Simulation summary

formula & space group & functional & second-order elastic constant C$_{44}$ [GPa] & Poisson's ratio (Voigt–Reuss–Hill average) & empirical-model Hv [GPa] & v$_L$ (polycrystal) [km/s] & polycrystalline transverse sound velocity [km/s] & θ$_D$^el [K] \\
\hline
Al$_2$AsP & P3m1 & PET-MAD-S 1.6 (machine-learned potential) & 35.85 & 0.253 & 6.636 & 6.600 & 3.794 & 449.5 \\